DFT results

r2SCAN predicts that AgPtZn7 (space group Fmm2) has a θ_D from elastic constants of 251.9 K. PBEsol predicts that In3Pt4Tl (space group Fmmm) has a θ_D from elastic constants of 96.89 K. r2SCAN gives CdS4SiTl2 (space group I-42m) a θ_D from elastic constants of 167.8 K. PBEsol predicts that FeGaRu2 (space group Fm-3m) (at p = 6 GPa) has a θ_D from elastic constants of 477.3 K. r2SCAN gives Sc2OsCu (space group P4/mmm) a θ_D from elastic constants of 337.5 K. SevenNet-0 (machine-learned potential) predicts that Ge2Sn (space group C222_1) has a θ_D from elastic constants of 130.5 K. PBEsol gives Hg3Mg2Si4Sr2Zn (space group Cm) (at the lattice parameters of Sr2Mg2ZnCu3Si4) a θ_D from elastic constants of 305.8 K. PET-MAD-S 1.6 (machine-learned potential) gives Au4Ti (space group Pnma) a θ_D from elastic constants of 201.2 K.